{"compound": "ZnZr", "space_group": "Pm-3m", "method": "DFT (PBEsol)", "mean density of states in a window of roughly ±0.4 eV centred on EF [states/eV per atom]": 0.502}
{"compound": "B-Ta2O5", "space_group": "C2/c", "system": "(001) surface, 10.7 Å film", "method": "DFT (PBEsol)", "electron affinity χ [eV]": 5.25, "measured": "Ta2O5 (phase not stated): electron affinity = 3.3 eV"}
{"compound": "ordered Sn0.5Ge0.25Si0.25", "space_group": "P63mc", "system": "neutral Sn vacancy (next to 1 Ge and 3 Sn), supercell size: 32 atoms", "method": "r2SCAN meta-GGA", "mean density of states in a window of roughly ±0.4 eV centred on EF [states/eV per atom]": 0.259}
{"compound": "Cu3FeSe4", "space_group": "P-43m", "system": "neutral Fe vacancy, supercell size: 32 atoms", "method": "DFT (PBEsol)", "mean density of states in a window of roughly ±0.4 eV centred on EF [states/eV per atom]": 0.610, "spin polarization P close to the Fermi level [%]": 25.51, "net spin magnetisation per cell [μB]": 7.736, "maximum local spin moment [μB]": 2.419}
{"compound": "Cd6Se5Te", "space_group": "P31m", "system": "(10-10)-oriented surface, thickness t = 19.6 Å", "method": "r2SCAN meta-GGA", "ionisation energy [eV]": 5.88}
{"compound": "4H-BaCrO3", "method": "r²SCAN+rVV10", "remark": "not the ground state", "mean density of states in a window of roughly ±0.4 eV centred on EF [states/eV per atom]": 0.422, "spin polarization P close to the Fermi level [%]": 100, "maximum local spin moment [μB]": 1.863}
{"compound": "MgPb2S3", "space_group": "Immm", "method": "r2SCAN meta-GGA", "enthalpy of formation [eV atom⁻¹]": -0.96}
{"compound": "Nb2B3", "space_group": "Cmcm", "system": "substitutional Zr impurity at the Nb site (7-fold site), doped with 25% zirconium", "method": "HSEsol+SOC", "mean density of states in a window of roughly ±0.4 eV centred on EF [states/eV per atom]": 0.229}
{"compound": "WGa2SbO8", "space_group": "Cmmm", "method": "r2SCAN meta-GGA", "remark": "doubtful: two programs disagree under PBEsol", "cell length a [Å]": 6.424, "unit-cell parameter b [Å]": 6.550, "lattice parameter c [Å]": 6.180}
{"compound": "GdLaO2", "space_group": "R-3m", "method": "DFT (PBEsol)", "cell length a [Å]": 3.489, "lattice parameter c [Å]": 17.43, "ρ [g/cm3]": 8.900, "average nearest-neighbor distance [Å]": 2.432, "mean interatomic distance between lanthanum and its 6 nearest neighbouring atoms [Å]": 2.599}
{"compound": "Mg2OS", "space_group": "Pmmn", "system": "neutral interstitial Mg, supercell size: 32 atoms", "method": "DFT (PBEsol)", "remark": "doubtful: the moment doesn't fit the electron count, so bands are partly filled on this k-mesh", "net spin magnetisation per cell [μB]": 0.738, "maximum local spin moment [μB]": 0.121}
{"compound": "ZnSc2Se4", "space_group": "Fd-3m", "method": "r2SCAN meta-GGA", "electron band mass [m0]": 0.22}
{"compound": "AlSeI", "space_group": "C2/m", "system": "substitutional Te impurity at the I site, site fraction 1/12", "method": "rVV10", "net spin magnetisation per cell [μB]": 1, "maximum local spin moment [μB]": 0.371}
{"compound": "Ca3ZnTa4N4O8", "space_group": "P-42m", "method": "r2SCAN meta-GGA", "V/N [Å³/atom]": 12.0}
{"compound": "Ni4Cu4AlIn5", "space_group": "Amm2", "method": "r2SCAN meta-GGA", "mean interatomic distance between indium and its 14 nearest neighbouring atoms [Å]": 2.863}
{"compound": "ordered In0.5Ga0.5Sb", "space_group": "I-42d", "method": "WC", "remark": "doubtful: it includes the strain energy of another functional's geometry", "enthalpy of formation [eV atom⁻¹]": -0.10}